{"formula": "AgAl₇", "sg": "R3̄m", "xc": "MACE-MPA-0 (machine-learned potential)", "E_form [eV per atom]": -0.01}
{"formula": "Ba₂N₂Cl", "sg": "C2/c", "xc": "DFT (PBEsol)", "E_form [eV per atom]": -1.31}
{"formula": "ScPdIn₂", "sg": "Cmcm", "xc": "DFT (LDA)", "remark": "doubtful: it includes the strain energy of another functional's geometry", "E_form [eV per atom]": -0.60}
{"formula": "Cd4AsSe2I", "sg": "I-42m", "xc": "optPBE-vdW", "remark": "doubtful: it includes the strain energy of another functional's geometry", "E_form [eV per atom]": -0.49}